When CsCdP (space group P-6m2) is calculated with PET-OMAD-S (machine-learned potential), the formation energy from the elements is -0.34 eV atom⁻¹.
We ran r²SCAN+D3(BJ) on tetragonal BaRuP (space group P4/nmm) and found that its volume is 26.8 Å^3/atom.
When rhombohedral zinc germanium arsenide (space group R3m) is calculated with hybrid DFT (HSE06), the calculated energy gap is 0.00 eV. When ZnGeAs2 (I-42d) is measured, the band gap is 1.15 eV.
When orthorhombic Cs$_4$Au$_2$SbP (space group Amm2) is calculated with DFT-PBEsol (remark: doubtful), the static dielectric constant ε$_0$ is 14.5.